Simulation summary

Compound; Symmetry; Theory; Calculated VBM–CBM gap [eV]
Ni1 Pd1 Si2; P4mm; optB88-vdW; 0.00
NaHF2; R-3m; GW (G0W0 from PBE); 11.49